Computed values

Calculations on tetragonal Rb₂NaIO₅ [I4mm] with GGA-PBE yield a calculated least direct gap of 0.87 eV.
Calculations on monoclinic bismuth iron osmium oxide Bi₂FeOs₃O₁₄ [C2/m] with r²SCAN yield a formation energy of -1.1 eV per atom.
Calculations on YAl(BO3)2 [R-3] with GGA-PBE yield a density of 3.88 g/cm³, an energy above competing phases of 17 meV/atom and a cohesive energy of 6.78 eV/atom.
Calculations on hexagonal intermetallic Pt₃Ga [P6₃/m] with r²SCAN yield a net magnetic moment of 0.0 μB per atom.
Calculations on orthorhombic iron sulfide Fe₂S [Pnma] with r2SCAN+rVV10 yield a volume of 13 Å³ per atom.
With r²SCAN, we obtain for orthorhombic NiPt(CN)₄ [Cmmm] a formation energy of 0.2 eV per atom.
With r²SCAN, we obtain for trigonal PbCd(SeO₄)₂ [P321] a density of 5.35 g/cm³, an energy above competing phases of 49 meV/atom and a cohesive energy of 3.61 eV/atom.
Calculations on Cs6Fe2Cl7F5 [P4/mmm] with r2SCAN+U+rVV10 yield a density of 3.99 g/cm³ and an energy above competing phases of 41 meV/atom.